First-principles data

| Compound | Symmetry | System | Functional | Remark | Substitutional energy [eV] |
|---|---|---|---|---|---|
| rhombohedral NiCu2Al2 | R3m, No. 160 | gallium at the aluminum position (next to 6 Al and 6 Cu), 1 in 14 | r2SCAN-L | doubtful: it includes the strain energy of another functional's geometry | 0.29 |